First-principles data

We ran DFT (PBEsol) on RuRh2Pt in I4/mmm and found that its bulk elastic modulus is 309 GPa.
When a (11-20)-oriented surface of La2PtPd in R-3m (8.4 Å thick layer) is calculated with r2SCAN+SOC (remark: doubtful: it includes the strain energy of another functional's geometry), the surface formation energy is 1.03 J/m2.
When arsenic at the oxygen position (site 3 of 4) in Bi2Al4O9 in Pbam (sublattice concentration 1/18) is calculated with DFT (PBEsol), the substitutional energy is 7.61 eV.
We ran DFT (PBEsol) on a neutral H interstitial in Pd3Sn in I4/mmm (32-atom cell, Pd-rich) and found that its energy of formation is 0.26 eV.
When silver at the palladium position in CaPd2Zn2 in P4/mbm (sublattice concentration 1/12) is calculated with PET-OMat-S (machine-learned potential), the substitutional energy is 1.11 eV.
We ran r2SCAN meta-GGA on a (001)-oriented surface of K2NbCl2Br4 in C2/m (11.8 Å thick layer) and found that its WF is 4.24 eV.
When the (10-11) surface of TaW2Mo2 in R-3m (11.2 Å film) is calculated with HSE06 hybrid DFT (remark: doubtful: it includes the strain energy of another functional's geometry), the surface formation energy is 3.97 J/m2.
When La3Ta2N6 in I4/mmm is calculated with HISS, the N(E) within ~0.4 eV of E_F is 0.139 states/eV per atom.
We ran HSE06 hybrid DFT on Y3SeS2 in P-3m1 and found that its N(E) within ~0.4 eV of E_F is 0.425 states/eV per atom.
We ran DFT-LDA on a (100)-oriented surface of IrPt4Pd3 in I4/mmm (5.8 Å thick layer) (remark: doubtful) and found that its N(E) within ~0.2 eV of E_F is 1.904 states/eV per atom.
When Ni6SnTeSe in I4mm is calculated with HSEsol, the calculated bandgap is 0.00 eV.
When a (010)-oriented surface of SnO (tin(II) oxide) in P212121 (10.9 Å thick layer) is calculated with HSE06 hybrid DFT, the ionization potential is 5.25 eV. In the lab, SnO (P4/nmm) shows an ionisation energy of 4.65 eV (film, p-type, measured in air, photoelectron spectroscopy in air).
We ran r2SCAN+SOC on neutral tellurium on the selenium site (site 1 of 4) in Cd6SSe4Te in Cm (36-atom supercell, referenced to the pure elements) (remark: doubtful: it includes the strain energy of another functional's geometry) and found that its energy of formation is 0.55 eV.
When a (100)-oriented surface of KNa4I5 in Immm (6.9 Å thick layer) is calculated with TASK (remark: doubtful: the result may have an error that comes from the set-up or the analysis), the calculated bandgap is 5.50 eV.
When Hg3ZnSe4 in I-42m is calculated with PET-OMat-S (machine-learned potential), the V/N is 28.8 A^3/atom.
We ran r2SCAN meta-GGA on Sn4Cd3HgS8 in P-3m1 and found that its calculated bandgap is 0.00 eV.
We ran HSE06 hybrid DFT on neutral cobalt on the titanium site (13-fold site) in Ti5Co2 in C2/c (supercell of 28 atoms, under cobalt-rich conditions) (remark: doubtful: it includes the strain energy of another functional's geometry) and found that its energy of formation is 1.32 eV.
We ran LAK on Zr6CO2 in P-31m (remark: doubtful: it includes the strain energy of another functional's geometry) and found that its formation energy from the elements is -1.49 eV atom⁻¹.
We ran SCAN+rVV10 on AuBi2F12 in P-1 and found that its N(E) within ~0.4 eV of E_F is 0.175 states/eV per atom.
We ran HSE06 hybrid DFT on a (100)-oriented surface of V5GaAl2 in I4/mmm (3.7 Å thick layer) (remark: doubtful: it includes the strain energy of another functional's geometry) and found that its surface formation energy is 2.19 J/m2.
We ran r2SCAN meta-GGA on NpAu2Si2 in I4/mmm and found that its N(E) within ~0.2 eV of E_F is 0.270 states/eV per atom, its spin polarisation in the vicinity of the Fermi level is 21.55 % and its maximum local spin moment is 3.862 μ_B.
When a (101)-oriented surface of Ir5InGa4 in P4/mmm (11.8 Å thick layer) is calculated with HSE06 hybrid DFT (remark: doubtful), the N(E) within ~0.2 eV of E_F is 0.267 states/eV per atom.
When a free-standing 2D crystal of PtVMoSe6 in Cm (layer number N = 1) is calculated with r2SCAN+rVV10, the formation energy from the elements is -0.49 eV atom⁻¹.
When a neutral vacant titanium site (8-fold site) in Ti5Te8 in C2/m (26 atoms per supercell) is calculated with r2SCAN meta-GGA, the N(E) within ~0.4 eV of E_F is 0.661 states/eV per atom.